amorphous InGaZnO4 with a low mass density of 4.75 g cm⁻³, O atom (bonded to 2 In and 1 Ga; 3.90 Å from the defect) (the higher in coupling of 2 such) at interstitial H (charge -1; as H on metal; nearest metals Ga at 1.5 Å, In at 3.0 Å, Ga at 3.2 Å, Ga at 3.4 Å and Ga at 3.5 Å)
functional: HSE06 on r²SCAN geometries
remark: such values missed their lab check; a learned potential made the glass; usually not the lowest form at this charge
quadrupole coupling C_Q of ¹⁷O: 3.61 MHz